phosphorus diffusion in bulk face-centered cubic iridium by GGA-PBEsol (remark: the same calculation in r2SCAN missed its lab check) -> excess energy of P on a substitutional site over the most favorable P configuration there 0.00 eV, energy of substitutional P paired with an Ir-site vacancy, relative to the lowest-energy P state there 1.00 eV